LuNiP [F-43m], (110) face, 4.1 Å film | PBEsol | surface formation energy 1.5 J/m^2
HInO2 [Pmn21], (100) face, 6.6 Å film | PBEsol | surface formation energy 1.2 J/m^2
Ta [Im-3m], (110) surface, 20.9 Å film | EAM (force field) | surface formation energy 1.8 J/m^2 [observed: Ta (Im-3m): mean surface energy 2.5 J/m² (solid-vapor, at the melting point)]
ZrSiC2 [R3m], (11-20) face, 6.6 Å film | PBEsol | surface formation energy 1.5 J/m^2